KCd2Zn2As3 [R-3m, #166] / HSE12 / calculated bandgap: 0.8 eV
MgHg2Se3 [Imm2, #44], (100) facet, 10.8 Å thin film / HSEsol / calculated bandgap: 1.7 eV
GdAuSn [P63mc, #186] / hybrid DFT (HSE06) / calculated bandgap: 0.0 eV
MgZn2S3 [Cmc21, #36], (100) facet, 11.6 Å thin film / LAK / calculated bandgap: 3.7 eV
hexagonal Li3Sb [P63/mmc] / hybrid DFT (HSE06) / calculated bandgap: 0.9 eV [measured: band gap 1.0 eV (hexagonal, n-type photocathode)]
CaScBi2 [R-3m] / DFT-PBEsol / calculated bandgap: 0.0 eV
o-HfO2 [Pca21, #29], (110) facet, 7.2 Å thin film / HISS / calculated bandgap: 5.9 eV [measured: bulk HfO2 (phase not stated): band gap 5.8 eV (approximate value)]
Pd7AlGe2 [I4/mmm, #139] / hybrid DFT (HSE06) / calculated bandgap: 0.0 eV
ScHf2Zn9, (100) thin film, thickness t ≈ 8 Å (ordered-cell indices) / DFT (r2SCAN) / calculated bandgap: 0.0 eV
SrY2Ni4Ga2 [C2/m, #12] / vdW-DF2 / calculated bandgap: 0.0 eV
NaAg2Bi3ZrS8 [C2/m, #12] / WC / calculated bandgap: 0.7 eV
Cd5SSeTe3 [Cm], (010) surface, 6.7 Å film / hybrid DFT (HSE06) / calculated bandgap: 2.3 eV